Simulation summary

We ran PBEsol on Pd4YBa (No. 216) and found that its density of electronic states g(E) within roughly 0.2 eV on either side of the Fermi level is 0.627 states/eV per atom. When IrTa (No. 63) is calculated with LDA, the density of electronic states g(E) within roughly 0.2 eV on either side of the Fermi level is 0.609 states/eV per atom and the ⟨vF⟩ is 3.816 10⁵ m/s. When CoRu7 (Fm-3m) (on the lattice of CoNi7) is calculated with TASK, the density of electronic states g(E) within roughly 0.2 eV on either side of the Fermi level is 0.656 states/eV per atom and the largest atomic spin magnetic moment is 0.023 Bohr magnetons. When In2Pt5Sc (No. 139) ((001) biaxial strain, ε = +1.5%) is calculated with LDA, the density of electronic states g(E) within roughly 0.2 eV on either side of the Fermi level is 0.276 states/eV per atom. When Ga2Ag3 (No. 164) is calculated with r2SCAN, the density of electronic states g(E) within roughly 0.2 eV on either side of the Fermi level is 0.264 states/eV per atom. When ZnAu3 (No. 71) (keeping the Au3Al lattice) is calculated with optB86b-vdW, the density of electronic states g(E) within roughly 0.2 eV on either side of the Fermi level is 0.264 states/eV per atom and the ⟨vF⟩ is 10.86 10⁵ m/s. When WPd4 (I4/m) is calculated with HSE06 (remark: doubtful: the average over energy may be far from the value at the Fermi level itself, and can even change the other way), the density of electronic states g(E) within roughly 0.2 eV on either side of the Fermi level is 0.544 states/eV per atom. When CuAl2-type FeGe2 (under uniaxial strain of +2% in the [100] direction) is calculated with PBEsol (remark: doubtful: the average over energy may be far from the value at the Fermi level itself, and can even change the other way), the density of electronic states g(E) within roughly 0.2 eV on either side of the Fermi level is 0.480 states/eV per atom. When PtMoSe3Te (Pm) is calculated with SOGGA11, the density of electronic states g(E) within roughly 0.2 eV on either side of the Fermi level is 0.543 states/eV per atom. We ran MS0 on Ni7CoSi2 (No. 139) (remark: not the ground state; doubtful) and found that its density of electronic states g(E) within roughly 0.2 eV on either side of the Fermi level is 0.605 states/eV per atom and its spin polarization near the Fermi level is -42.33 %. When Hf2ReS3Se3 (Cm) (+1% biaxial strain in the (001) plane) is calculated with MS1, the density of electronic states g(E) within roughly 0.2 eV on either side of the Fermi level is 0.170 states/eV per atom. When ordered NiS0.5Se0.5 (No. 115) is calculated with PBEsol+SOC, the density of electronic states g(E) within roughly 0.2 eV on either side of the Fermi level is 0.634 states/eV per atom.